First-principles data

Calculations on the antimony–vacancy pair in c-silicon (charge 0, spin 1/2, about Cs symmetry, nucleus: Si with 3 Si at 2.36 to 2.50 Å, 3.67 Å from the atom with the most spin, mean of 2 alike) with DD-PBE0 on HSE06 geometries (remark: the ground state is unsure; the isotropic part lacks core polarization) yield a ²⁹Si a_iso of -14.2 MHz and an anisotropic ²⁹Si hyperfine constant b (A∥ = a + 2b) of -1.24 MHz.
With r²SCAN on HSE06 geometries, we obtain for Al on Si's site next to a vacancy of C in 4H-SiC in P63mc (4H polytype, charge -2, spin 1/2, on the hexagonal site of Si and the quasi-cubic site of C, about Cs symmetry, nucleus: Si with 4 C at 1.87 to 1.90 Å, 3.13 Å from the atom with the most spin, mean of 2 alike) (remark: rough, as it's sensitive to the k-mesh; the isotropic part lacks core polarization) a ²⁹Si a_iso of -13.0 MHz and an anisotropic ²⁹Si hyperfine constant b (A∥ = a + 2b) of -2.41 MHz.
Calculations on germanium replacing silicon in sinoite (disilicon dinitride oxide) (charge -1, spin 1/2, about C1 symmetry, nucleus: Si with 1 O at 1.61 Å and 3 N at 1.73 to 1.75 Å, 2.99 Å from the atom with the most spin) with PBEsol on HSE06 geometries (remark: this charge is never the stable one; the isotropic part lacks core polarization) yield a ²⁹Si a_iso of 9.07 MHz and an anisotropic ²⁹Si hyperfine constant b (A∥ = a + 2b) of -1.05 MHz.
Calculations on magnesium replacing silicon paired with carbon replacing silicon in alpha-quartz silicon dioxide (charge -1, spin 1/2, about C1 symmetry, nucleus: Si with 4 O at 1.60 to 1.66 Å, 1.66 Å from the atom with the most spin) with DD-PBE0 on HSE06 geometries (remark: the isotropic part lacks core polarization) yield a ²⁹Si a_iso of 40.2 MHz and an anisotropic ²⁹Si hyperfine constant b (A∥ = a + 2b) of -0.64 MHz.